First-principles data

1. Hf$_{4}$TeSe$_{3}$H$_{4}$I$_{4}$ (space group R3m, #160): rVV10 ΔE$_{f}$ -0.97 eV per atom
2. intermetallic MgNi$_{2}$Cu$_{3}$ (space group P6/mmm, #191), $\mathrm{Zn_{Mg}}$ defect, 1 out of 6: SCAN (remark: doubtful: it includes the strain energy of another functional's geometry) substitution energy 0.74 eV